Computed values

## As8 In22 Si1 Tc1 Te24 [Cm]
r²SCAN+rVV10 results
formation energy: -0.33 eV per atom

## B2 Fe3 Pd1 [P$\bar{1}$]
r²SCAN results
formation energy: -0.15 eV per atom

## Al1 In3 S8 Tl4 [Cc]
r²SCAN+rVV10 results
formation energy: -0.77 eV per atom

## Ac2 Ga1 La1 N3 [P2$_{1}$]
GGA-PBEsol results
formation energy: -1.11 eV per atom

## CsMgScS3 [Cmcm]
r²SCAN+rVV10 results
formation energy: -1.88 eV per atom

## rock-salt thulium antimonide
r²SCAN+rVV10 results
formation energy: -1.33 eV per atom

## F2 O12 Y8 [Cm]
r²SCAN results
formation energy: -3.75 eV per atom

## Si2Se3S [I212121]
r²SCAN+rVV10 results
formation energy: -0.54 eV per atom

## YbV$_{31}$C$_{31}$H [C2/m]
r²SCAN results
formation energy: -0.52 eV per atom

## N10 Ti2 W7 [I4/mmm]
r²SCAN results
formation energy: -0.80 eV per atom

## In5 Se7 [R$\bar{3}$]
r²SCAN+rVV10 results
formation energy: -0.65 eV per atom

## CdAl3PbAs5 [R3m]
r²SCAN results
formation energy: -0.27 eV per atom

## Ge2 P6 Sn5 Zn3 [I$\bar{4}$3m]
r²SCAN results
formation energy: -0.18 eV per atom

## F7 Rh1 Zn1 [Imma]
r²SCAN results
formation energy: -1.91 eV per atom

## Bi3 Lu1 O6 [P2$_{1}$/m]
r²SCAN+U results
formation energy: -1.94 eV per atom

## Ac1 Sc11 Te12 [C2/m], no spin
r²SCAN+rVV10 results
formation energy: -1.34 eV per atom